Computed values

Calculations on the V_O–N_O center in zincite (zinc oxide) (charge +2, spin 1/2, about Cs symmetry, nucleus: Zn with 3 O at 1.95 to 1.97 Å and 1 N at 2.06 Å, 2.06 Å from the atom with the most spin, mean of 2 alike) with DFT-HSE06 yield a ⁶⁷Zn quadrupolar coupling constant CQ of 17.4 MHz, a nuclear quadrupole coupling asymmetry η of 0.56, a spin density integrated over the atom's Voronoi cell of 0.049 electrons, a s contribution to the site's PAW-sphere spin magnetisation of -0.001 electrons, a Np↑ − Np↓ in the atom's PAW sphere of 0.020 electrons and an atomic d spin population ρd (PAW sphere) of 0.030 electrons.